We ran ωB97X-D3(BJ) on gaseous MoCl5(hmds) (name: (bis(trimethylsilyl)amido)pentachloromolybdenum) and found that its shortest Mo–Cl bond length (central atom to ligand) is 2.280 angstrom, its longest Mo(center)–Cl(ligand) distance is 2.369 angstrom, its d(Mo–N) is 1.831 angstrom, its smallest chlorine–molybdenum–chlorine angle is 79 °, its largest ∠Cl–Mo–Cl is 161 ° and its smallest Cl–Mo–N bond angle is 83 °.